TM run on Ca3Pt4Si2 (C2/m), As incorporated on the Si sublattice, 1 of 6 replaced finished: DOS within ~0.4 eV of EF = 0.463 states/eV per atom
SCAN+rVV10 run on TiNb3CN3 (Pm-3m), neutral Nb-on-Ti antisite defect, supercell size: 32 atoms, reference: pure elements (remark: doubtful: it includes the strain energy of another functional's geometry) finished: energy of formation = 1.48 eV
r²SCAN+SOC run on SrMg2PtGe (I4mm), (100) surface, 8.8 Å film (remark: doubtful: it includes the strain energy of another functional's geometry) finished: surface energy γ = 1.05 J m⁻²
HSE06 hybrid DFT run on Ag3AuAl4S2Te6 (P1) finished: theoretical bandgap energy = 1.77 eV
r2SCAN meta-GGA run on LiSnS2(10-10) surface (R-3m), d_slab = 5.4 Å (remark: doubtful) finished: work function φ = 4.90 eV
PET-MAD-S 1.6 (machine-learned potential) run on Mg3YCu3 (P63/m) finished: E_form = -0.12 eV/atom
MS-B86bl run on BeGeSb2(110) surface (I-42d), d_slab = 4.1 Å finished: valence band maximum below the vacuum level = 4.92 eV
MACE-MPA-0 (machine-learned potential) run on Zr2Pd3PtSi4 (C222) finished: isotropic shear modulus μ (Hill approximation) = 59.52 GPa, polycrystalline Young's modulus (Hill) = 160.0 GPa, ω_max(Γ) of the simulation cell = 477.3 cm⁻¹, Voigt-Reuss-Hill Poisson ratio ν_VRH = 0.344, longitudinal sound velocity vl (polycrystalline) = 5.428 km/s, vt (polycrystal) = 2.646 km/s
rMS-RPBEl run on CuF3, neutral Cu vacancy in a sheet, 32-atom cell finished: E_vac − E_CBM = 8.63 eV
DFT (PBEsol) run on HfNi2Si2 (I4/mmm), (100) surface, 7.4 Å film finished: surface energy γ = 2.53 J m⁻²
SCAN run on In3AlAs2Sb2 (R3m), Ge incorporated on the In sublattice (next to 1 As and 3 Sb), 1 of 12 replaced (remark: doubtful: it includes the strain energy of another functional's geometry) finished: energy of substitution = 0.86 eV
r²SCAN+SOC run on SrY4Se5 (R-3m), neutral Y vacancy (site 1 of 2), 30-atom cell, from the pure elements (remark: doubtful: it includes the strain energy of another functional's geometry) finished: energy of formation = 0.64 eV
DFT (PBEsol) run on Hf4AuZn3 (Pmm2), neutral Hf-on-Zn antisite defect (site 1 of 3), supercell size: 32 atoms, reference: pure elements finished: energy of formation = 1.30 eV
optB88-vdW run on BaIr4In6, (001) film, about 10 Å thick (on the ordered crystal's own axes), with Mg for the outermost In finished: work function φ = 3.39 eV
OFR2 run on MgTi3C (Pm-3m) finished: DOS within ~0.4 eV of EF = 0.622 states/eV per atom
r²SCAN+SOC run on Ru2TaNbC3 (P-1) (remark: doubtful: it includes the strain energy of another functional's geometry) finished: E_form = -0.19 eV/atom
DFT (PBEsol) run on TiMnRh2 (P4/mmm) finished: elastic stiffness c12 = 186.3 GPa, elastic stiffness c13 = 139.7 GPa, elastic stiffness c33 = 290.1 GPa, elastic stiffness c44 = 91.79 GPa, maximum atom-resolved spin moment = 3.839 μ_B, Voigt-Reuss-Hill Poisson ratio ν_VRH = 0.321
DFT (PBEsol) run on MgCdSSe(010) surface (Cm), d_slab = 4.2 Å finished: valence band maximum below the vacuum level = 6.27 eV
DFT-LDA run on TiS2I2 (P-1), freestanding sheet, layer count 2 finished: E_vac − E_CBM = 5.29 eV
HSE06 hybrid DFT run on Ti2Fe2Rh2GaAl (P-4m2) finished: theoretical largest spacing between adjacent energy levels near the Fermi level = 1.129 eV, theoretical energy gap between occupied and unoccupied states = 1.129 eV
HSE06 hybrid DFT run on Ti6Pb2O (P-3m1), Mn incorporated on the Pb sublattice, 1 of 6 replaced (remark: doubtful: it includes the strain energy of another functional's geometry) finished: energy of substitution = 0.18 eV
rev-vdW-DF2 run on Sn2S3Te (C2/m), sheet, 2 layers finished: valence band maximum below the vacuum level = 6.15 eV
MACE-MPA-0 (machine-learned potential) run on SrCaS2 (I41/amd) finished: E_form = -2.14 eV/atom
DFT-LDA run on Pd8SbSe2(110) surface (C2/m), d_slab = 7.7 Å finished: DOS within ~0.2 eV of EF = 0.573 states/eV per atom
HSE06 hybrid DFT run on Hf3Zr2CN4 (R3m), neutral Zr vacancy (site 1 of 2), supercell size: 30 atoms, reference: pure elements (remark: doubtful: it includes the strain energy of another functional's geometry) finished: energy of formation = 2.77 eV
PET-MAD-S 1.6+D3(BJ) (machine-learned potential) run on rutile SnO2 (P42/mnm), Te substituting for Sn, 1 in 8 finished: energy of substitution = 3.76 eV
HSEsol run on Pt3Si (Pnma), (100) surface, 8.3 Å film finished: theoretical bandgap energy = 0.00 eV
HSE06 hybrid DFT run on CsVCl6(010) surface (C2/m), d_slab = 13.8 Å finished: theoretical bandgap energy = 1.98 eV
PET-OMAD-S (machine-learned potential) run on BaAg6In6 (C2/m), neutral Ba-on-In antisite defect (site 1 of 3), supercell size: 26 atoms, reference: pure elements finished: energy of formation = 0.46 eV
DFT (PBEsol) run on Ca2MgAg4Al3 (P-4m2), Ti incorporated on the Ca sublattice, 25% Ti-doped finished: volumetric strain based on volume per atom = -8.663 %
r²SCAN+SOC run on V4AuAsN2(11-20) surface (P-6m2), d_slab = 7.5 Å finished: theoretical bandgap energy = 0.00 eV
SOGGA run on Mg3HfNi4 (P4/mmm) finished: DOS within ~0.4 eV of EF = 0.605 states/eV per atom